Crystal, Space group, Case, Functional, Remark, Result
third transition state for Y–O bond cleavage in YCl2(H2O)-OY(OH)2(H2O) (Y2O3 cluster model) by HCl in water, -, "3 further explicit waters, etchant at 1 mol/L, its parts already together, a path on which the metal first binds the new group; at this point: Y-O breaks", ωB97M-V/SMD//B3LYP-D4, -, Wiberg bond order between the central Y and the leaving O 0.06; IAO net charge q(Y) of the central atom 1.16 e; leaving-oxygen IAO charge -0.67 e
Cl_Ta defect 4.6 Å below the Ta(110) surface, -, off-site relaxation of Cl, RPBE on rescaled rev-vdW-DF2 geometries, the same calculation in rev-vdW-DF2 missed its lab check on pure metals, "incorporation energy of Cl in place of Ta (Cl supplied by gaseous HCl minus ½ H2, displaced atom going to crystalline Ta) 2.87 eV"
reaction CpH* → (Cp)* + H* on Si-terminated hexagonal MoSi2(10-11), -, -, r2SCAN+rVV10//rev-vdW-DF2, the same calculation in rev-vdW-DF2 missed its lab check, activation barrier relative to the adsorbed reactant 1.00 eV; saddle-point energy with respect to the gaseous reactant -0.53 eV
interstitial hydrogen in amorphous indium gallium zinc oxide (In:Ga:Zn = 3:1:2), -, 168-atom model no. 7, r²SCAN, a learned potential made the glass; not checked against measurements; the RPA puts such levels lower in energy, "thermodynamic transition level (+1/-1) below E_C (most favorable site per charge state, only hydride configurations at q = -1) -0.99 eV"
Σ3 (77-2)/(1 1 10) [1-10] asymmetric tilt GB in bcc Nb, -, -, r²SCAN, not checked against measurements, "reversible work of separation into plain, relaxed crystal faces 4.03 J m-2; energy per unit area to cleave the defect-free crystal along the boundary planes 4.93 J m-2"
amorphous Ga-Zn oxide (Ga:Zn = 5:1), -, "H atom (neighbours Zn at 1.64 Å (which has 3 O); nearest O at 2.26 and 2.38 Å; H at 2.12 Å) with the most spin in its sphere at an O vacancy holding two H (charge +1; as two H on metals; the missing O was bonded to 2 Ga and 2 Zn; nearest metals Ga at 2.0 Å, Zn at 2.0 Å, Zn at 2.3 Å, Ga at 2.4 Å and Ga at 3.3 Å)", LAK on r2SCAN geometries, a learned potential made the glass; this form is never the stable one in HSE06, N_s↑ − N_s↓ in the atom's PAW sphere 0.208 electrons
a-Si3N4 slab terminated by NH2 (4.3 nm⁻²) and NH (4.3 nm⁻²), -, "reaction N-H* + HfCl4 → N-HfCl3* + HCl at a full inhibitor layer of pivalic acid (bound by tBuCOOH + NH2* → C5H9O2* + NH3; 3.4 per nm²), less one molecule per cell,, A = 1.16 nm², P = 10 Pa", transition-state theory on optB88-vdW//r2SCAN+rVV10, "not checked against measurements; from a constrained structure, not a true saddle; its edge-sharing tetrahedra may be unusually reactive; one patch of a glass that a learned potential made; the slab has a lower form; the true top may be higher; with estimated vibrations", "log10 of the net rate per site in s⁻¹ at 150 °C, ignoring competing reactions -8.9; log10 of the net rate per site in s⁻¹ at 250 °C, ignoring competing reactions -6.4; log10 of the net rate per site in s⁻¹ at 350 °C, ignoring competing reactions -5.7"
N_O defect in amorphous InGaZnO4 with a low mass density of 5.24 g cm⁻³, -, average over sites, HSE06, "a learned potential made the glass; not checked against measurements, and a related check on crystals missed; the RPA puts such levels lower in energy", (+/-) defect level below the bottom of the conduction band 1.07 eV
fluorinated (-111) surface of monoclinic HfO2 with 18.3 F atoms per nm², -, "reaction Hf* + 4 F* + CH3CN(g) → Hf vacancy + HfF4(CH3CN)(g) at a top Hf atom (originally bonded to already come out onto the surface, 6.3 Å from its site, and has 6 F), for a reconstructed variant of the surface, lateral cell area 1.31 nm²", rev-vdW-DF2//r2SCAN+rVV10, "not checked against measurements; the surface has many rebuilt forms, and lower ones may exist; the surface is metastable, as it has a lower form", overall ΔE per removed atom 1.50 eV
"otherwise clean Si(001)-2×1, with its top layer of Ge", -, "reaction SiHCl* → Si* + HCl(g) (elimination from an adsorbed fragment; the group's Cl leaves with one of its own H atoms) bridging the two atoms of one dimer (Ge and Ge), 2.36 nm² cell", transition-state theory on r2SCAN+rVV10, not checked against measurements; the products lie above the transition state, lg(k/s⁻¹) at 400 °C -3.0; lg(k/s⁻¹) at 600 °C 0.8; lg(k/s⁻¹) at 800 °C 3.2; lg(k/s⁻¹) at 1000 °C 4.8
gas-phase reaction SnCl4 + NH3 → SnCl3(NH2) + HCl, -, -, PBE0-D3(BJ), not checked against measurements, "heat of reaction at 298 K (ΔH, negative if exothermic) 68.6 kJ mol⁻¹; entropy of reaction at 298 K and 1 bar 23 J/(mol K)"
"Si(OSiH3)(OH)2–OSiH3 + H2O (aqueous Si–O cleavage assisted by H2SO4, SiO2 cluster model)", -, "3 extra explicit H2O, [preassociated etchant] = 1 M, associative mechanism", r2SCAN-D4/SMD//B3LYP-D4, this method missed its lab check, "Gibbs energy change ΔG for forming the prereaction complex from the separated reactants at 25 °C 13.2 kJ mol⁻¹; free energy of the Si–O bond-forming transition state TS1 relative to the isolated reactants at 25 °C 68.5 kJ mol⁻¹; relative free energy ΔG of the adduct IM1 at 25 °C (separated reactants taken as zero) 62.1 kJ mol⁻¹; G(TS2, 2 H transfers) − G(separated reactants) at 25 °C 67.1 kJ mol⁻¹; Gibbs free energy change from the separated reactants to the second intermediate, an adduct, at 25 °C 69.2 kJ mol⁻¹; TS3 free energy vs. free reactants (H transfer with Si-O bond rupture, 25 °C) 70.3 kJ mol⁻¹"
Si(100)-(2×1):H with one H on each dimer atom, -, "etch step (*O)(*Si)(*SiH)SiF + HF(g) → (*O)(*Si)SiF2 + *SiH2 (HF breaking the Si-Si dimer bond; O inserted in one of its back bonds), 1.18 nm² surface cell", ωB97M-V//r2SCAN+rVV10 with a CCSD(T) cluster correction, r2SCAN+rVV10 missed its lab check on barriers, "activation energy E_a, referenced to the adsorbed state 1.81 eV; relative energy of the transition state, with the separated reactants as zero 1.47 eV; reverse barrier 3.42 eV"
HfCp(NMe2)3 adsorbed on bare bixbyite In2O3(111), -, "non-dissociative adsorption, θ = 0.56 nm⁻²", r2SCAN+rVV10, -, adsorbate net charge from Bader analysis 0.17 e; adsorption-induced vacuum level shift -0.71 eV
tetragonal perovskite BaTiO3, -, substitutional Y on the Ti site, r2SCAN with HSE06 band edges + a polaron self-interaction correction, the perfect host is probably unstable at 0 K; less sure for a partly filled d or f shell; the host's gap is unsure; this method missed its lab check, (0/-) defect level above the top of the valence band 0.35 eV; (0/-) defect level below the bottom of the conduction band 2.96 eV
amorphous oxide of In and Zn in the atomic ratio 1:1, -, "Zn atom (bonded to 4 O; 2.55 Å from the defect) at interstitial H (charge -1; as H on metal; nearest metals Zn at 1.7 Å, In at 1.9 Å, Zn at 2.5 Å, Zn at 3.2 Å and In at 3.3 Å)", LAK on r2SCAN geometries, such values missed their lab check; a learned potential made the glass; usually not the lowest form at this charge, ⁶⁷Zn quadrupole coupling C_Q (eQV_zz/h) -17.4 MHz
splitting of adsorbed Ta(NH3)F5 into adsorbed Ta(NH3)F4 and one fluorine adatom on the nitrogen-terminated (10-11) plane of epsilon-phase TaN, -, -, harmonic transition-state theory on RPBE//rev-vdW-DF2, -, "log10(k_f/s⁻¹) at 200 °C 11.1; log10(k_f/s⁻¹) at 300 °C 11.4; log10(k_f/s⁻¹) at 400 °C 11.6; log10(k_rev/s⁻¹) at 300 °C, per site at unit coverages 1.2"
aluminum- and fluorine-doped tetragonal ZrO2 (space group P42/nmc) with Al on 12.5% of the cation sites and F on 6.25% of the anion sites, -, "fully relaxed Zr28Al4O60F4 supercell, one special quasi-random structure", HSE06 on r2SCAN+rVV10 geometries, the same calculation in r2SCAN+rVV10 missed its lab check; the polar phase is strongly distorted; a more distorted form of the stress-free polar phase is lower, ΔE relative to the polar Pca2_1 phase -23.6 meV per formula unit
amorphous In-Ga-Zn-O (In:Ga:Zn = 1:1:4), -, "O atom (bonded to 4 Zn at 1.99 to 2.09 Å), pristine structure from quench run 1", r²SCAN, "such values missed their lab check; a learned potential made the glass; the sign means little, as η is near 1", ¹⁷O quadrupolar coupling constant C_Q -2.02 MHz; asymmetry η_Q of the quadrupole coupling tensor 0.98
Pb, Fm-3m, "(9 -1 1) surface, unreconstructed, vicinal to (100)", r2SCAN+rVV10 on rescaled PBEsol geometries, not checked against measurements, surface energy per unit area 0.52 J m-2
(001)-oriented SrTiO3/LaAlO3 perovskite superlattice, -, "1 and 1 cation planes in turn, stress-free, space group P4bm, pseudocubic axes a ≤ b, single domain at 0 K and fixed strain", r2SCAN+rVV10 with PBEsol's Born charges and ε∞, this method missed its lab check; omits the quantum motion that keeps real SrTiO3 non-polar, average static dielectric constant 54.0; static ε_r normal to the layers 26.7; total (electronic + ionic) dielectric constant along a 67.6; ε_b(0) 67.6; static dielectric constant along c 26.7
GaAs, F-43m, "As_Ga at the As core of the 30° Shockley partial dislocation, Burgers vector 1/6⟨112⟩, line along ⟨110⟩, glide plane (111), core structure: glide set, with its core atoms paired along the line, one defect per 16.0 Å of line", r²SCAN, not checked against measurements, "charge transition level ε(0/-2) at the dislocation core, relative to the bulk VBM 0.57 eV; charge transition level ε(+2/+1) in the bulk, relative to the VBM 0.22 eV; charge transition level ε(+1/0) in the bulk, relative to the VBM 0.61 eV"
"anatase TiO2:Mg,Ta (2 Mg and 4 Ta at Ti sites, 12-formula-unit cell)", -, "lowest-energy config. found, stress = 0, SG P-1, ideal anatase axes, a ≤ b, single domain, const. strain, T = 0 K", PBEsol, the same calculation in r2SCAN+rVV10 missed its lab check, "large-signal permittivity along a over ±1 MV/cm 48.7; induced polarization P_ind (1 MV/cm, E ∥ a) 4.23 μC cm⁻²; stored energy density ∫E dP from 0 to 1 MV/cm along a 2.09 J/cm³"
elementary step SiFCH3* + * → CH3* + SiF* on Si-terminated TaSi2(10-12), -, -, rev-vdW-DF2, "the barrier may be too low, as DFT didn't follow the whole path", "C-Si bond length in the transition state (breaking bond) 2.45 Å; abs(ν_imag) at the TS, rigid slab 108 1/cm; transition-state net Bader charge of the adsorbate -0.51 e; E_ZPE(TS) − E_ZPE(IS) -0.03 eV"